Simulation summary

According to r2SCAN+rVV10, orthorhombic GaBF₄ (Pbcn) has a volume per atom of 13.7 Å³ per atom.